Simulation summary

We ran DFT (PBEsol) on ordered Mg₀.₄Cd₀.₄Zn₀.₂S (Cm, no. 8) and found that its min. optical phonon freq. at Γ (imag. as negative) is 48.95 cm-1.
When Sc₄AsTe₃ (I4/mmm, no. 139) is calculated with PET-MAD-S 1.6 (machine-learned potential), the min. optical phonon freq. at Γ (imag. as negative) is 50.26 cm-1.
We ran SevenNet-0 (machine-learned potential) on intermetallic Mg₂Au₂Ag (P4/mbm, no. 127) and found that its min. optical phonon freq. at Γ (imag. as negative) is 34.92 cm-1.
We ran DFT-LDA on NiCu2Al (I-4m2) and found that its min. optical phonon freq. at Γ (imag. as negative) is 180.5 cm-1.
When Sc3RhAl3Sn2 (P-62m) is calculated with DFT (PBEsol), the min. optical phonon freq. at Γ (imag. as negative) is 116.5 cm-1.
We ran PET-OMat-S (machine-learned potential) on Cu2SnSSe2 (Cmc21) and found that its min. optical phonon freq. at Γ (imag. as negative) is 39.21 cm-1.
We ran DFT (PBEsol) on Ba2Zr3O8 (C2/m) and found that its min. optical phonon freq. at Γ (imag. as negative) is 94.40 cm-1.
When intermetallic Mg₂LaZn₂Sn₂ (R3̄m, no. 166) is calculated with MACE-MPA-0 (machine-learned potential), the min. optical phonon freq. at Γ (imag. as negative) is 61.30 cm-1.
We ran SevenNet-l3i5 (machine-learned potential) on intermetallic Ir₂PdSn₄ (R3̄m, no. 166) and found that its min. optical phonon freq. at Γ (imag. as negative) is 42.60 cm-1.
We ran MACE-MPA-0 (machine-learned potential) on Sc4Ge2O (I4/mmm) and found that its min. optical phonon freq. at Γ (imag. as negative) is 103.3 cm-1.